Calculations on an In atom (bonded to 5 O; 3.29 Å from the defect) at interstitial H (charge +1; as a hydroxyl; nearest metals Zn at 2.6 Å, Ga at 2.7 Å, In at 2.7 Å, Zn at 2.7 Å and Zn at 2.8 Å) in amorphous InGaZnO4 (cooled at 270 K/ps) with LAK on r2SCAN geometries (remark: such values missed their lab check, which had only other elements; a learned potential made the glass) yield a quadrupole coupling C_Q of ¹¹⁵In of -174 MHz.